Computed values

## BaF₄ (P2₁/m)
r²SCAN + spin-orbit coupling results
spin-orbit-induced spin splitting in the valence band: 0.00 meV
linear spin-splitting coefficient for holes: 0.00 eV Å
magnitude of the conduction-band spin splitting: 0.00 meV
linear spin-splitting coefficient of the conduction band: 0.00 eV Å

## magnesium nitrate (Mg(NO₃)₂) (P3̄m1)
r²SCAN + spin-orbit coupling results
spin-orbit-induced spin splitting in the valence band: 0.00 meV
linear spin-splitting coefficient for holes: 0.00 eV Å
magnitude of the conduction-band spin splitting: 0.00 meV
linear spin-splitting coefficient of the conduction band: 0.00 eV Å